Calculated properties

Crystal, Case, Theory, Remark, Result
BiSbTeSe2, two-dimensional (2D) nanosheet, hybrid DFT (HSE06), doubtful: it includes the strain energy of another functional's geometry, energy of mixing from BiSbTe3 and BiSbSe3 as such sheets 24.49 meV/atom
Pd(001) slab, 5.8 Å film, DFT-PBEsol, -, density of states within about 0.2 eV of the Fermi level 2.238 states/eV per atom